First-principles data

MACE-MPA-0 (machine-learned potential) gives zinc-blende cadmium monosulfide [F-43m] (biaxially strained by +1% in the (111) plane) an E(ε) − E(0) of 1.428 meV atom⁻¹ and a mean in-plane normal stress in the tension-positive convention of 0.866 GPa. PET-OMAD-S (machine-learned potential) gives Zr2TaC3 [I4/mmm] a formation energy from the elements of -0.89 eV atom⁻¹. PBEsol on HSE06 bands with spin–orbit coupling gives rock-salt magnesium monosulfide [Fm-3m] (under +4.5% shear between [110] and [001]) a 300 K electron mobility averaged over x, y and z of 136.5 cm²/(V s) and a direction-averaged hole drift mobility at room temperature of 35.27 cm²/(V s). PET-OMAD-S (machine-learned potential) gives ordered Si0.25Ge0.75O2 [Immm] a bulk elastic modulus of 236 GPa.